{"compound": "4H-SiC", "space_group": "P63mc", "system": "Ga-for-Si substitution complexed with a vanadium-for-Si substitution, on the hexagonal site of Si and the quasi-cubic site of Si, net spin 0 μB at charge 0 and 1 μB at charge -1", "method": "r2SCAN", "remark": "such energies were too low in their lab check", "Eem for electron capture at q = 0 (vertical, if radiative) [eV]": 0.84, "vertical optical transition energy for electron ionization at q = -1 [eV]": 1.47, "vertical emission energy for radiative capture of a hole by the defect in charge state -1 [eV]": 1.14, "vertical photoionization energy for hole emission from charge state 0 [eV]": 1.77}